Simulation summary

## α-cristobalite SiO2(101) with 4.9 single silanols per nm², N atom (in C2H9N2Si; bonded to 2 H and N; accepting an H bond from O, donating an H bond to O) of the adsorbed product of the step O-SiMe2(NMe2)* + N2H4 → O-SiMe2(NHNH2)* + HNMe2 (earlier: SiMe2(NMe2)2 binds at O-H and loses NMe2 as HNMe2), coverage 0.61 per nm²
HSE06 ΔSCF on r2SCAN+rVV10 geometries results
remark: not checked against measurements; the product may have lower forms
chemical shift ΔE$_{b}$ of the nitrogen 1s binding energy relative to nitrogen bonded to 2 hydrogen atoms and to nitrogen in N$_{2}$H$_{4}$ vapour: 0.02 eV

## amorphous Si$_{3}$N$_{4}$ surface with 4.3 NH$_{2}$ and 4.3 NH groups per nm², N atom (bonded to 2 C and Sn; one of 3 alike) of intact adsorbed Sn(NMe2)4, coverage 0.86 per nm²
PBEsol ΔSCF on r2SCAN+rVV10 geometries results
remark: not checked against measurements; one small patch, and a learned potential made the glass; the surface is metastable, as it has a lower form; partly dissociated, with a bond stretched by over 18%; a bond of the surface opens
N 1s binding energy shift with respect to N bound to 2 C and one Sn in gas-phase TDMASn: -0.99 eV